formula  symmetry  case  theory  result  measured
wurtzite InSb  P63mc  +1.5% shear strain between [0001] and [11-20]  PBE+D3(BJ)  theoretical bandgap energy 0.00 eV  unstrained InSb (F-43m): band gap = 0.17 eV (298 K)
SnGeHf<sub>2</sub>O<sub>8</sub>  Cmm2, No. 35  at 4 GPa  GGA-PBE  longest Ge bond length in the first coordination shell 1.942 angstrom; volume change -1.908 %  -